formula & space group & system & method & remark & result \\
\hline
face-centered cubic platinum & - & -2.4% uniaxial strain along [001] & EAM (force field) & - & energy relative to the unstrained cell 1.073 meV/atom; uniaxial stress, positive in tension -0.876 GPa \\
Co4FeZr & No. 216 & -1.2% biaxial strain in the (001) plane & LDA & - & energy relative to the unstrained cell 3.608 meV/atom; mean in-plane stress, positive in tension -4.171 GPa \\
BiLaZn2O6 & No. 148 & +3.6% shear strain between [11-20] and [1-100] & PBEsol & - & energy relative to the unstrained cell 3.238 meV/atom; shear stress 2.030 GPa \\
Ir3Ag2Co2 & No. 8 & +0.8% biaxial strain in the (001) plane & r2SCAN & doubtful & energy relative to the unstrained cell 1.249 meV/atom; mean in-plane stress, positive in tension 1.596 GPa \\